When a pair made of a Li substitutional on Ga and a F substitutional on O in beta-Ga<sub>2</sub>O<sub>3</sub> (charge 0, spin 1/2, on the Ga site with 4 O at a mean 1.84 Å and the O site with 3 Ga at a mean 1.91 Å, about C1 symmetry, nucleus: Ga with 4 O at 1.82 to 1.89 Å, 1.89 Å from the atom with the most spin) is calculated with PBEsol on HSE06 geometries (remark: the sign means little, as η is near 1), the quadrupole coupling eQVzz/h of ⁶⁹Ga is -19.9 MHz.
When a pair made of a P substitutional on N and an As substitutional on N in GaN (charge +1, spin 1/2, about C1 symmetry, nucleus: Ga with 3 N at 1.92 to 1.93 Å and 1 As at 2.29 Å, 2.29 Å from the atom with the most spin, the higher in isotropic coupling's size of 2 such) is calculated with r2SCAN on HSE06 geometries, the quadrupole coupling eQVzz/h of ⁶⁹Ga is 12.3 MHz and the net spin on the atom (in its Voronoi cell) is 0.001 electrons.